First-principles data

DD-r2SCANH with spin-orbit coupling gives β-yttrium pyrosilicate a theoretical energy band gap of 8.32 eV.
DD-RSH-CAM with spin-orbit coupling predicts that AgMgBe2AlTe5 (P1) has a theoretical energy band gap of 2.75 eV.
r2SCAN+rVV10 gives AgCuSnTe₃ (P2₁/m, #11) a magnetization M of 0.00 μB per atom.
r2SCAN gives ordered Rb₂Hg₁.₅Zn₁.₅GeSe₆ (C2/c, #15) a magnetization M of 0.00 μB per atom.